DFT results

Na6PBi in P-6m2, #187 by PBE → bulk elastic modulus 21 GPa
GaInO3 in P63/mmc, #194 by HSE06 → calculated smallest direct gap 3.157 eV; vs lab value: GaInO3 (β-Ga2O3 type, C2/m): band gap = 3.3 eV (approximate)